DFT results

PtSe2Br2, neutral antisite Se on the Br sublattice (Se_Br) in a sheet, supercell size: 20 atoms by DFT-HSE06 -> thickness excluding van der Waals radii 4.711 Å, mean outward NN displacement Δr around the defect 0.005 Å, largest displacement of a host atom 0.113 Å
PtV2Te6, neutral Te vacancy (next to 1 Pt and 2 V) in a sheet, 27-atom cell by DFT-r2SCAN -> thickness excluding van der Waals radii 3.773 Å, mean outward NN displacement Δr around the defect 0.165 Å, largest displacement of a host atom 0.259 Å
niobium rhenium selenide Nb3ReSe8, neutral Se-site vacancy (V_Se) (site 3 of 4) in a sheet, supercell size: 36 atoms by DFT-PBEsol -> thickness excluding van der Waals radii 3.447 Å, mean outward NN displacement Δr around the defect 0.162 Å, largest displacement of a host atom 0.369 Å
LiCN4H2O in P-1, #2, 2D form, 1 monolayer by HSE06+D3 -> thickness excluding van der Waals radii 6.929 Å, lattice parameter a 3.390 Å, lattice parameter b 7.253 Å
PtTeCl2, neutral Pt-site vacancy (V_Pt) in a sheet, supercell size: 32 atoms by DFT-r2SCAN -> thickness excluding van der Waals radii 6.646 Å, mean outward NN displacement Δr around the defect 0.022 Å, largest displacement of a host atom 0.874 Å
Sb3AsS6, neutral As-on-Sb antisite (3-fold site) in a sheet, 40-atom cell by DFT-PBEsol -> thickness excluding van der Waals radii 5.296 Å, mean outward NN displacement Δr around the defect -0.100 Å, largest displacement of a host atom 0.165 Å
zirconium titanium selenide ZrTi2Se6, neutral Ti-site vacancy (V_Ti) in a sheet, supercell size: 27 atoms by DFT-r2SCAN -> thickness excluding van der Waals radii 3.228 Å, mean outward NN displacement Δr around the defect -0.223 Å, largest displacement of a host atom 1.883 Å
InSbSSe2, neutral Se-site vacancy (V_Se) (next to 3 Sb) in a sheet, supercell size: 35 atoms by DFT-r2SCAN -> thickness excluding van der Waals radii 6.774 Å, mean outward NN displacement Δr around the defect -0.199 Å, largest displacement of a host atom 0.317 Å
Cs2HOCl, film with its surfaces parallel to the (010) planes, ~9 Å thick, indexed on the ordered crystal's axes, outermost Cs replaced by Tl by DFT-PBEsol -> thickness excluding van der Waals radii 8.582 Å, nearest-neighbor distance between a substituted site and the rest of the film 2.524 Å
titanium molybdenum rhenium sulfide TiMoReS6, neutral antisite Mo on the S sublattice (Mo_S) (next to 2 Mo and 1 Ti) in a sheet, supercell size: 27 atoms by DFT-r2SCAN -> thickness excluding van der Waals radii 3.441 Å, mean outward NN displacement Δr around the defect 0.281 Å, largest displacement of a host atom 0.763 Å
lithium zinc chloride LiZnCl3, neutral Cl-site vacancy (V_Cl) (4-fold site) in a sheet, supercell size: 40 atoms by DFT-r2SCAN -> thickness excluding van der Waals radii 7.546 Å, mean outward NN displacement Δr around the defect 0.031 Å, largest displacement of a host atom 0.619 Å
Sb6SeTe8, neutral Sb-site vacancy (V_Sb) (next to 1 Se and 5 Te) in a sheet, supercell size: 30 atoms by DFT-r2SCAN -> thickness excluding van der Waals radii 7.461 Å, mean outward NN displacement Δr around the defect -0.333 Å, largest displacement of a host atom 2.104 Å
Pd3V2S8, P substituting for S (3-fold site) in a sheet, 3.12% P by DFT-PBEsol -> thickness excluding van der Waals radii 7.970 Å, relative change in area per atom 0.422 %
In2Ga2Se3Te, neutral Se-site vacancy (V_Se) (site 3 of 3) in a sheet, supercell size: 32 atoms by DFT-r2SCAN -> thickness excluding van der Waals radii 5.230 Å, mean outward NN displacement Δr around the defect -0.292 Å, largest displacement of a host atom 0.397 Å
Bi2Se2Te, S-for-Se substitution (S_Se) (3-fold site) in a sheet, 25% S doping by DFT-HSE06 -> thickness excluding van der Waals radii 7.111 Å, avg. dopant–NN distance (3 neighbors) 2.741 Å, relative change in area per atom -0.956 %
Li2H6PtO6 in P-3, sheet, 2 layers by HSE06+D3 -> thickness excluding van der Waals radii 8.164 Å, mean interlayer distance 4.519 Å
AuCoF6, neutral F vacancy (site 2 of 3) in a sheet, 32-atom cell by DFT-r2SCAN -> thickness excluding van der Waals radii 3.862 Å, mean outward NN displacement Δr around the defect -0.042 Å, largest displacement of a host atom 1.835 Å
TiS2 (titanium disulphide), Ta-for-Ti substitution (Ta_Ti) in a sheet, 11.1% Ta doping by DFT-r2SCAN -> thickness excluding van der Waals radii 2.858 Å, avg. dopant–NN distance (6 neighbors) 2.445 Å, relative change in area per atom -0.274 %
Sn2GeS2Se4, Bi-for-Sn substitution (Bi_Sn) in a sheet, 16.7% Bi doping by DFT-r2SCAN -> thickness excluding van der Waals radii 3.135 Å, avg. dopant–NN distance (6 neighbors) 2.787 Å, relative change in area per atom 1.120 %
hafnium niobium telluride Hf2NbTe6, neutral Te-site vacancy (V_Te) (next to 3 Hf) in a sheet, supercell size: 27 atoms by DFT-r2SCAN -> thickness excluding van der Waals radii 4.105 Å, mean outward NN displacement Δr around the defect 0.390 Å, largest displacement of a host atom 0.495 Å
NbMo2SSe5, neutral antisite Nb on the Mo sublattice (Nb_Mo) (next to 6 Se) in a sheet, supercell size: 27 atoms by DFT-r2SCAN -> thickness excluding van der Waals radii 3.433 Å, mean outward NN displacement Δr around the defect 0.045 Å, largest displacement of a host atom 0.084 Å
actinium platinum iodide AcPtI, Br-for-I substitution (Br_I) in a sheet, 12.5% Br doping by DFT-HSE06 (remark: doubtful: differences from other cells or methods may come from unequal k-meshes, smearings or other settings) -> thickness excluding van der Waals radii 8.399 Å, relative change in area per atom -0.737 %
ZnBr2 (zinc(II) bromide), neutral antisite Zn on the Br sublattice (Zn_Br) in a sheet, supercell size: 36 atoms by DFT-r2SCAN -> thickness excluding van der Waals radii 3.090 Å, mean outward NN displacement Δr around the defect 0.169 Å, largest displacement of a host atom 0.277 Å
barium gold phosphide Ba2AuP, film with its surfaces parallel to the (110) planes, thickness ≈ 8 Å, indices referred to the ordered cell by DFT-PBEsol (remark: doubtful) -> thickness excluding van der Waals radii 5.444 Å